Computed values

rev-vdW-DF2 gives the reaction RuO4(g) + 8 HCOOH(g) → Ru(s) + 8 CO2(g) + 4 H2(g) + 4 H2O(g) (remark: this method missed its lab check, putting depositions too far uphill) an electronic reaction energy of -6.28 eV, a reaction free energy with each gas at 1 bar (200 °C) of -11.03 eV, a reaction free energy with each gas at 1 bar (300 °C) of -11.85 eV and a reaction free energy with each gas at 1 bar (400 °C) of -12.68 eV. RPBE//rev-vdW-DF2 gives the reaction MoO2I2(g) + 3/2 N2H4(g) → Mo(s) + 3/2 N2(g) + 2 H2O(g) + 2 HI(g) (remark: this method missed its lab check, putting depositions too far uphill) an electronic reaction energy of 0.22 eV, a reaction free energy with each gas at 1 bar (200 °C) of -2.12 eV, a reaction free energy with each gas at 1 bar (300 °C) of -2.53 eV and a reaction free energy with each gas at 1 bar (400 °C) of -2.93 eV. optB88-vdW//rev-vdW-DF2 gives the reaction Co(CO)3(NO)(g) → Co(s) + 3 CO(g) + NO(g) (remark: this method missed its lab check, putting depositions too far uphill) an electronic reaction energy of 3.76 eV, a reaction free energy with each gas at 1 bar (200 °C) of 1.55 eV, a reaction free energy with each gas at 1 bar (300 °C) of 1.14 eV and a reaction free energy with each gas at 1 bar (400 °C) of 0.73 eV. optB88-vdW//rev-vdW-DF2 predicts that the reaction Co(acac)2(g) + AlI3(g) → CoAl(s) + 2 CH3CHCH2(g) + 11/3 CO(g) + 3/2 I2(g) + 1/3 CH4(g) + 1/3 H2O(g) (acac: acetylacetonate) (remark: this method missed its lab check, putting depositions too far uphill) has an electronic reaction energy of 5.96 eV, a reaction free energy with each gas at 1 bar (200 °C) of 1.18 eV, a reaction free energy with each gas at 1 bar (300 °C) of 0.28 eV and a reaction free energy with each gas at 1 bar (400 °C) of -0.61 eV. r2SCAN+rVV10//rev-vdW-DF2 gives the reaction 12/13 Al3Ta(s) + AlH3(N(CH3)3)(g) → 9/13 Al4C3(s) + AlN(s) + 12/13 TaC(s) + 6 H2(g) (remark: this method missed its lab check, putting depositions too far uphill) an electronic reaction energy of -2.88 eV, a reaction free energy with each gas at 1 bar (200 °C) of -6.49 eV, a reaction free energy with each gas at 1 bar (300 °C) of -7.02 eV and a reaction free energy with each gas at 1 bar (400 °C) of -7.57 eV. optB88-vdW//rev-vdW-DF2 gives the reaction Ni(iPr-dad)2(g) + 4 SiH2Cl2(g) → NiSi2(s) + 4 CH3C(CH2)NH2(g) + 2 SiCl2(g) + 2 C2H4(g) + 4 HCl(g) (iPr-dad: 1,4-diisopropyl-1,4-diazabutadiene) (remark: this method missed its lab check, putting depositions too far uphill) an electronic reaction energy of 7.06 eV, a reaction free energy with each gas at 1 bar (200 °C) of 1.34 eV, a reaction free energy with each gas at 1 bar (300 °C) of 0.18 eV and a reaction free energy with each gas at 1 bar (400 °C) of -0.96 eV. rev-vdW-DF2 predicts that the reaction Rh(acac)(CO)2(g) + 5 O2(g) → Rh(s) + 7 CO2(g) + 7/2 H2(g) (acac: acetylacetonate) (remark: this method missed its lab check, putting depositions too far uphill) has an electronic reaction energy of -20.10 eV, a reaction free energy with each gas at 1 bar (200 °C) of -22.98 eV, a reaction free energy with each gas at 1 bar (300 °C) of -23.47 eV and a reaction free energy with each gas at 1 bar (400 °C) of -23.97 eV. rev-vdW-DF2 predicts that the reaction Pt(MeCp)(CH3)3(g) + 1/3 Si3H8(g) → PtSi(s) + cyclo[C(CH2)CHCHCHCH](g) + 3/2 C2H4(g) + 10/3 H2(g) (remark: this method missed its lab check, putting depositions too far uphill) has an electronic reaction energy of 0.03 eV, a reaction free energy with each gas at 1 bar (200 °C) of -3.09 eV, a reaction free energy with each gas at 1 bar (300 °C) of -3.63 eV and a reaction free energy with each gas at 1 bar (400 °C) of -4.17 eV. r2SCAN+rVV10//rev-vdW-DF2 gives the reaction 3 Ir(acac)3(g) + 5 SiH3CH3(g) → Ir3Si5(s) + 9 CH3CHCH2(g) + 9 CH2CO(g) + 1/4 C2H4(g) + 9/2 CO2(g) + 10 H2(g) (acac: acetylacetonate) (remark: this method missed its lab check, putting depositions too far uphill) an electronic reaction energy of 12.82 eV, a reaction free energy with each gas at 1 bar (200 °C) of -7.59 eV, a reaction free energy with each gas at 1 bar (300 °C) of -11.34 eV and a reaction free energy with each gas at 1 bar (400 °C) of -15.08 eV. rev-vdW-DF2 gives the reaction Ir(acac)(CO)2(g) + 12 N2O(g) → Ir(s) + 7 CO2(g) + 3/2 H2(g) + 12 N2(g) + 2 H2O(g) (acac: acetylacetonate) (remark: this method missed its lab check, putting depositions too far uphill) an electronic reaction energy of -28.28 eV, a reaction free energy with each gas at 1 bar (200 °C) of -35.48 eV, a reaction free energy with each gas at 1 bar (300 °C) of -36.80 eV and a reaction free energy with each gas at 1 bar (400 °C) of -38.15 eV. optB88-vdW//rev-vdW-DF2 gives the reaction 3 RhF6(g) + 17/2 SiH3N(CH3)2(g) → Rh3Si4(s) + 9/2 SiF4(g) + 17/2 HN(CH3)2(g) + 17/2 H2(g) (remark: this method missed its lab check, putting depositions too far uphill) an electronic reaction energy of -47.39 eV, a reaction free energy with each gas at 1 bar (200 °C) of -52.26 eV, a reaction free energy with each gas at 1 bar (300 °C) of -53.32 eV and a reaction free energy with each gas at 1 bar (400 °C) of -54.38 eV. RPBE//rev-vdW-DF2 gives the reaction 2 TaBr5(g) + 11 Al(CH3)3(g) → Ta2Al(s) + 10 Al(CH3)2Br(g) + 13 CH3(g) (remark: this method missed its lab check, putting depositions too far uphill) an electronic reaction energy of 16.82 eV, a reaction free energy with each gas at 1 bar (200 °C) of 8.92 eV, a reaction free energy with each gas at 1 bar (300 °C) of 7.49 eV and a reaction free energy with each gas at 1 bar (400 °C) of 6.08 eV.